According to DFT-r2SCAN, orthorhombic BeO2Zn (Pmc21) has a r2SCAN electronic dielectric constant of 3.53.
At the DFT-r2SCAN level, cubic cobalt sulfarsenide (P213) shows a r2SCAN electronic dielectric constant of 18.81.
According to DFT-r2SCAN, K6Li4Ba5Mg5H30 (R-3m) has a r2SCAN electronic dielectric constant of 3.57.
At the DFT-r2SCAN level, LiAlSi2C3 (P63/mmc) shows a r2SCAN electronic dielectric constant of 6.64.
According to DFT-r2SCAN, orthorhombic ordered Li2CuSb0.5P0.5 (Pmn21) has a r2SCAN electronic dielectric constant of 8.65.
At the DFT-r2SCAN level, Be15Al4O21 (P31m) shows a r2SCAN electronic dielectric constant of 2.95.
According to DFT-r2SCAN, Mg7Zn2As2Te6 (P-3m1) has a r2SCAN electronic dielectric constant of 8.76.
According to DFT-r2SCAN, SrAl2O4 (P21) has a r2SCAN electronic dielectric constant of 2.75.